{"formula": "HfTiN2", "sg": "P4/mmm", "case": "(110) surface", "xc": "r2SCAN meta-GGA", "adsorption energy of whole H2O in r2SCAN [eV]": -0.75}
{"formula": "Fe8VO4(PO4)7", "sg": "P1", "xc": "r2SCAN+U", "net magnetic moment [μB per atom]": 0.00}
{"formula": "Ba₄Hf₃O₁₀", "sg": "I4/mmm", "xc": "an optimally tuned hybrid (PBE-based, with a spin-orbit correction)", "computed excess of the least direct gap over the band gap, by the optimally tuned hybrid [eV]": 0.04}
{"formula": "ScO2", "sg": "C2/m", "xc": "HSE06 hybrid DFT", "computed band gap [eV]": 5.35}
{"formula": "GaCr₄S₈", "sg": "F4̄3m", "xc": "r2SCAN meta-GGA", "formation energy [eV per atom]": -0.95}
{"formula": "LuInO₃", "sg": "P6₃cm", "xc": "r2SCANh", "net magnetic moment [μB per atom]": 0.00}
{"formula": "Cu₂ZnSiTe₃S", "sg": "Cm", "case": "(010) facet", "xc": "r2SCAN meta-GGA", "adsorption energy of whole CH4 in r2SCAN [eV]": -0.11}
{"formula": "BiSbTe₃", "sg": "P2/m", "xc": "HSE06 hybrid DFT", "computed band gap [eV]": 0.63}
{"formula": "Bi(N₃)₃ (bismuth triazide)", "sg": "P1̄", "xc": "DD-RSH-CAM with spin-orbit coupling", "computed band gap [eV]": 3.23}
{"formula": "stillwellite-type lanthanum borogermanate", "sg": "P3₁", "xc": "HSE06 hybrid DFT", "computed band gap [eV]": 6.09}
{"formula": "Mn₂Ga₃", "sg": "P4/m", "case": "(121) facet", "xc": "RPBE", "remark": "on (121), next to Mn", "barrier to splitting gaseous H2 in RPBE [eV]": 0.27, "transition-state energy for splitting H2 in RPBE [eV]": 0.27, "energy of H2's fragments side by side in RPBE [eV]": -0.19}
{"formula": "Pd₅SiSb", "sg": "P4/mmm", "xc": "r2SCAN meta-GGA", "volume [Å³ per atom]": 15.8}
{"formula": "LiB₆C", "sg": "Amm2", "xc": "r2SCAN+rVV10", "formation energy [eV per atom]": -0.27}
{"formula": "Sb₂TeS₂", "sg": "Pnma", "xc": "r2SCAN+rVV10", "formation energy [eV per atom]": -0.22}
{"formula": "LiBa2ReN4", "sg": "P21/m", "xc": "r2SCAN meta-GGA", "volume [Å³ per atom]": 17.3}
{"formula": "ordered MoSe₀.₅S₁.₅", "sg": "P3m1", "xc": "r2SCAN+D4", "bulk modulus [GPa]": 54}